[PBEsol] In7P6Sb (space group R3m): lowest optical phonon at the zone centre (negative if imaginary) = 24.28 cm⁻¹
[PBEsol] Ca2HfTaN4 (space group P2/m): theoretical band gap = 0.00 eV